Within r2SCAN+rVV10, the orthorhombic antipolar polymorph of HfO2 with Pbca symmetry (pinned to the (001) surface mesh of the polar phase at +3% biaxial strain, own lowest-energy film orientation) is found to have an ECN(Hf) of 6.8, an average bond distance of Hf to its bonded neighbors of 2.156 Å, an ECN(O) of 3.4 and an average bond distance of O to its bonded neighbors of 2.153 Å.